Computed values

silicon-I, complex of interstitial Cl and substitutional C (Cl_i–C_Si), total magnetic moment 1 μB for q = 0 and 0 μB for q = -1, metastable configuration at q = -1 by DD-r²SCAN (remark: one charge would lose its carrier to a band; such values missed their lab check) → vertical photoionization energy for electron emission from charge state -1 0.09 eV, vertical optical emission energy, defect to valence band, charge -1 before capture 1.06 eV
the aqueous equilibrium [Ba(NO3)(H2O)8]⁺ ⇌ [Ba(NO3)(OH)(H2O)7] + H⁺, ligand, in any protonation state: nitrate by r²SCAN-D4/SMD//B3LYP-D4 with 12 explicit outer waters (remark: the same calculation in ωB97M-V/SMD missed its lab check; the method's mean absolute error on like measurements is 2.6 log units) → pKa value at 25 °C 16.1
wurtzite aluminum nitride (#186), Mn on the Al site (Mn_Al), charge +2, spin 1, about C3v symmetry, nucleus: Al with 4 N at 1.89 Å, 5.02 Å from the atom with the most spin by PBEsol on HSE06 geometries (remark: the isotropic part lacks core polarization) → a_iso(²⁷Al) -0.48 MHz, ²⁷Al dipolar hyperfine coupling b (A∥ = a_iso + 2b) 0.15 MHz
hydroxylated monoclinic HfO2(-111), with 2.3 terminal OH and 2.3 bridging OH per nm², band of the umbrella of CH3 bonded to S (one mode per cell) at the reacting site after the step OH* + MeSO3H → O3SMe* + H2O, 1.3 nm² cell by DFT (PBEsol) (remark: not checked against measurements; the product may have lower forms; rough, from few k-points) → in-plane infrared intensity Ix + Iy per cell 13 km/mol
ordered Mg0.75Cd0.25Te (#215), Cl on the Te site (Cl_Te), alloy with ordered site occupancies by hybrid DFT (HSE06) → nearest-neighbour Cl–Mg distance, charge state +1 2.58 Å, displacement of Cl from the lattice site in charge state +1 0.35 Å, nearest-neighbour Cl–Mg distance, charge state -1 2.42 Å, displacement of Cl from the lattice site in charge state -1 1.14 Å
La interstitial defect in hydrogenated amorphous silicon nitride with excess Si (SiN:H, 13 at.% H), q = +2, EF = Eg/2 above the VBM, average of the lowest-energy sites of all cells by DD-PBE0 on r²SCAN geometries (remark: not checked against measurements; the glass is a bond-switching model; charge or spin leaves the guest in some cells) → solution energy relative to an isolated La atom -3.84 eV
gas-phase reaction Cu(OiPr) → Cu + OiPr by CCSD(T)//PBE0-D3(BJ) (remark: not checked against measurements; the program warned about an electronic state) → bond dissociation enthalpy (BDE) at 298 K 279.7 kJ mol⁻¹
CH3OH(a) → CH3O(a) + H(a) on Rh(211) precovered with 1.7 hexafluoroacetylacetonato ligands/nm², 1.78 nm² cell, hfac: hexafluoroacetylacetonate by r²SCAN+rVV10//rev-vdW-DF2 (remark: the same calculation in rev-vdW-DF2 missed its lab check on clean surfaces' barriers; the layer has a lower arrangement that the search missed; the search may have missed a lower arrangement of the layer; any barrier to entering the layer is left out; the slab's lower magnetic state isn't used) → ETS − E(gas-phase reactant) -0.28 eV
initially bare CoSi2(111), ending in a Si-Co-Si trilayer, after adsorbing 16.4 S per nm², 1.10 nm² cell by r²SCAN+rVV10 (remark: a rebuilt layer, which a real surface needn't reach) → broken back-bond count per simulation cell 20
chd* → cyclo[CH2CHCHCHCHCH]* + H* on Mo(110) with 10.7 F nm⁻² preadsorbed, 1.12 nm² cell, chd: 1,3-cyclohexadiene by harmonic transition-state theory on RPBE//rev-vdW-DF2 (remark: the layer has a lower arrangement that the search missed; the layer rearranges into a higher form than its reference, and a lower one may exist; any barrier to entering the layer is left out; may be too fast, as any rise to the separated fragments isn't counted) → log10 of the unblocked reaction probability per gas-surface encounter at 300 °C (no blocking by the layer) -5.9
trigonal Te (P3121), interstitial P by hybrid DFT (HSE06) (remark: an unsure finite-size correction; a lower state may be missing; spin-orbit coupling matters here, and is left out; a charge may not be stable; this method missed its lab check) → (+3/+1) level relative to the valence band maximum 0.01 eV, (+3/+1) level's depth below the conduction band minimum 0.61 eV, (+1/0) level's depth below the conduction band minimum 0.25 eV, (0/-1) level's depth below the conduction band minimum 0.25 eV
gaseous YCl, name: yttrium monochloride by binary-encounter-Bethe (BEB) theory on G0W0 levels//ωB97X-D3(BJ) (remark: not checked against measurements) → total ionisation cross section σ_ion for 8 eV electrons 1.05 Å², total ionisation cross section σ_ion for 10 eV electrons 2.27 Å², total ionisation cross section σ_ion for 12 eV electrons 3.25 Å², total ionisation cross section σ_ion for 15 eV electrons 5.06 Å², total ionisation cross section σ_ion for 20 eV electrons 7.15 Å², total ionisation cross section σ_ion for 30 eV electrons 9.08 Å²